First-principles data

ωB97X-D3(BJ) predicts that the oxidative addition reaction Co(CO)2(NO) + HBr → CoHBr(CO)2(NO) in the gas phase (remark: spin-contaminated; the path may end in a higher isomer of the product) has a q(Co) (Hirshfeld, product) of 0.01 e.